Simulation summary

[r²SCAN] Sc3Ni2 (I4/mmm): r2SCAN logarithmically averaged phonon energy ħω_log = 12.9 meV, London magnetic penetration depth of the defect-free crystal from r2SCAN = 49 nm, coherence length ξ of the defect-free superconductor calculated with the r2SCAN functional = 2730 nm, r2SCAN-calculated λ × mean-squared phonon energy = 97 meV²
[r²SCAN] In2Zr5N3 (R-3m): r2SCAN logarithmically averaged phonon energy ħω_log = 23.5 meV, London magnetic penetration depth of the defect-free crystal from r2SCAN = 86 nm, coherence length ξ of the defect-free superconductor calculated with the r2SCAN functional = 213 nm, Fermi-surface variation of the superconducting energy gap Δ calculated with r2SCAN = 78 %, r2SCAN-calculated λ × mean-squared phonon energy = 511 meV²
[r²SCAN] Ta4SnC2 (Cmcm): r2SCAN logarithmically averaged phonon energy ħω_log = 14.2 meV, London magnetic penetration depth of the defect-free crystal from r2SCAN = 81 nm, coherence length ξ of the defect-free superconductor calculated with the r2SCAN functional = 102 nm, Fermi-surface variation of the superconducting energy gap Δ calculated with r2SCAN = 31 %, r2SCAN-calculated λ × mean-squared phonon energy = 457 meV²
[r²SCAN] V2AlC MAX phase: r2SCAN logarithmically averaged phonon energy ħω_log = 33.2 meV, London magnetic penetration depth of the defect-free crystal from r2SCAN = 56 nm, coherence length ξ of the defect-free superconductor calculated with the r2SCAN functional = 1411 nm, r2SCAN-calculated λ × mean-squared phonon energy = 654 meV²
[r²SCAN] Sc4AsS3 (I4/mmm): r2SCAN logarithmically averaged phonon energy ħω_log = 19.9 meV, London magnetic penetration depth of the defect-free crystal from r2SCAN = 45 nm, coherence length ξ of the defect-free superconductor calculated with the r2SCAN functional = 372 nm, Fermi-surface variation of the superconducting energy gap Δ calculated with r2SCAN = 77 %, r2SCAN-calculated λ × mean-squared phonon energy = 256 meV²
[r²SCAN] IrAl3 (P63/mmc): r2SCAN logarithmically averaged phonon energy ħω_log = 13.5 meV, London magnetic penetration depth of the defect-free crystal from r2SCAN = 73 nm, coherence length ξ of the defect-free superconductor calculated with the r2SCAN functional = 229 nm, Fermi-surface variation of the superconducting energy gap Δ calculated with r2SCAN = 125 %, r2SCAN-calculated λ × mean-squared phonon energy = 245 meV²
[r²SCAN] TcCuAl2 (Fm-3m): r2SCAN logarithmically averaged phonon energy ħω_log = 17.2 meV, London magnetic penetration depth of the defect-free crystal from r2SCAN = 45 nm, coherence length ξ of the defect-free superconductor calculated with the r2SCAN functional = 2552 nm, r2SCAN-calculated λ × mean-squared phonon energy = 197 meV²
[r²SCAN] NaCl-type LaO: r2SCAN logarithmically averaged phonon energy ħω_log = 15.5 meV, London magnetic penetration depth of the defect-free crystal from r2SCAN = 43 nm, coherence length ξ of the defect-free superconductor calculated with the r2SCAN functional = 37 nm, Fermi-surface variation of the superconducting energy gap Δ calculated with r2SCAN = 21 %, r2SCAN-calculated λ × mean-squared phonon energy = 440 meV²
[r²SCAN] In2AsS (P4/mmm): r2SCAN logarithmically averaged phonon energy ħω_log = 15.9 meV, London magnetic penetration depth of the defect-free crystal from r2SCAN = 40 nm, coherence length ξ of the defect-free superconductor calculated with the r2SCAN functional = 1271 nm, Fermi-surface variation of the superconducting energy gap Δ calculated with r2SCAN = 84 %, r2SCAN-calculated λ × mean-squared phonon energy = 145 meV²
[r²SCAN] La2ZnSb4 (P-4m2): r2SCAN logarithmically averaged phonon energy ħω_log = 10.1 meV, London magnetic penetration depth of the defect-free crystal from r2SCAN = 52 nm, coherence length ξ of the defect-free superconductor calculated with the r2SCAN functional = 5764 nm, Fermi-surface variation of the superconducting energy gap Δ calculated with r2SCAN = 245 %, r2SCAN-calculated λ × mean-squared phonon energy = 53 meV²
[r²SCAN] Sn4P3 (R-3m): r2SCAN logarithmically averaged phonon energy ħω_log = 15.7 meV, London magnetic penetration depth of the defect-free crystal from r2SCAN = 50 nm, coherence length ξ of the defect-free superconductor calculated with the r2SCAN functional = 1535 nm, r2SCAN-calculated λ × mean-squared phonon energy = 181 meV²
[r²SCAN] Hf4GaC2 (P63/mmc): r2SCAN logarithmically averaged phonon energy ħω_log = 15.9 meV, r2SCAN-calculated λ × mean-squared phonon energy = 262 meV²